First-principles data

Compound & Space group & Case & Theory & Remark & p-orbital spin population in the atom's PAW sphere [electrons] \\
\hline
baddeleyite-type HfO$_{2}$ & - & In substitutional on Hf next to a Si substitutional on Hf, charge 0, spin 1/2, about C1 symmetry, nucleus: O with 1 O at 2.10 Å and 3 Hf at 2.10 to 2.16 Å, 2.1 Å from the atom with the most spin & HSE & a lower, rearranged state exists & 0.395 \\
α-Al$_{2}$O$_{3}$ & R-3c & F substitutional on O next to a Zr substitutional on Al, charge -1, spin 1/2, about C1 symmetry, nucleus: O with 3 Al at 1.81 to 1.98 Å and 1 Zr at 2.15 Å, 2.15 Å from the atom with the most spin & HSE & - & 0.017 \\